DFT results

Within r²SCAN, a defect pair of Si substituting for Hf and Si substituting for Hf in monoclinic HfO2 (C1 geometry, q = +1) is found to have a mean distance from Si to 3 O neighbours for the defect's Si with the shorter distance to its nearest O, 96-site cell, one k-point of 1.659 Å, a mean silicon–oxygen neighbour distance (4 neighbours), defect's Si lying farther from its nearest O, 96-site cell, single-k-point sampling of 1.744 Å and a total spin magnetic moment of 1 μB.
Within r²SCAN, a defect pair of N substituting for O and Si substituting for La in hexagonal La2O3 (Q = 0, O site with 4 nearest neighbours, C1 (near-Cs) symmetry) is found to have an average distance between the defect Si atom and 3 neighboring O atoms of 1.686 Å, a nitrogen–silicon bond distance in the defect center of 1.708 Å and a total spin magnetic moment of 0 μB.